Simulation summary

- interstitial N at the coincidence interface of Al3Sc(111) with two sheets of graphene, 0.87 nm² per solute atom, 3:16 coincidence of surface unit cells, 30° in-plane rotation, strain in graphene of 1.8% and 1.8%: RPBE+D4 (remark: not checked against measurements; an idealized interface, with no sites tried inside the graphene) segregation energy for the energetically preferred site, interstitial solute in bulk Al3Sc as reference (negative = stable segregation) -0.60 eV
- interstitial H at the Σ5 (310)[001] symmetric tilt grain boundary in L12 Al3Sc, one solute atom per 1.06 nm²: RPBE (remark: not checked against measurements) segregation energy for the energetically preferred site, interstitial solute in bulk Al3Sc as reference (negative = stable segregation) -0.67 eV